First-principles data

r²SCAN+rVV10 gives a gain peak (mostly the antisymmetric Si-O stretch of O bonded to two Si) in the infrared difference spectrum (after less before, reacting groups only, field normal to the surface, 20 cm-1 line width) of the step O-H* + SiH3(NiPr2) → O-SiH3* + HNiPr2 on α-cristobalite SiO2(101) with 4.9 single silanols per nm² (1.6 nm² cell) (remark: such values missed their lab check in r2SCAN+rVV10; the product may have lower forms) a harmonic normal-mode frequency of 1154 cm^-1.

optB88-vdW//rev-vdW-DF2 gives the reaction Ru(Me-amd)2(CO)2* → Ru(CH3NC(CH3)NCH2)(Me-amd)(CO)2* + H* on Ru(10-15) precovered with 11.8 H per nm² (1.69 nm² cell, Me-amd: N,N'-dimethylacetamidinate) (remark: the same calculation in rev-vdW-DF2 missed its lab check on clean surfaces' barriers; it binds differently on the clean surface) an ETS(covered) − ETS(clean), both relative to the gas phase of 1.74 eV.

HSE06 ΔSCF on r²SCAN geometries gives a Ga atom (neighbours O at 1.85, 1.86, 1.89 and 1.93 Å; nearest metal Ga at 2.87 Å; 2.38 Å from the defect) at interstitial H (charge +1; as a hydroxyl; nearest metals Ga at 2.4 Å, Ga at 2.6 Å, In at 2.6 Å, Zn at 2.8 Å and In at 3.3 Å) in amorphous phase of In-Ga-Zn-O with 1:4:1 cation stoichiometry (remark: not checked against measurements; a learned potential made the glass; includes a lasting rearrangement of the glass; without the cell's charged background, about 0.2 eV higher per unit of positive charge) a ΔEB(Ga 2p) with respect to the pristine-film Ga average of 0.40 eV.

r²SCAN+rVV10 predicts that a 4-atom Co cluster on Si(111), with one CH3 on each top Si atom (lowest form found, unreacted with the surface) (remark: this method missed its lab check; may include a change of the surface itself; an atom lies within the surface; the lowest form lies wholly beneath the top layer; its magnetic state differs between methods; the flat form isn't level; the reference is hcp Co, though this method puts fcc lower) has a formation energy per atom relative to the bulk metal of 1.08 eV.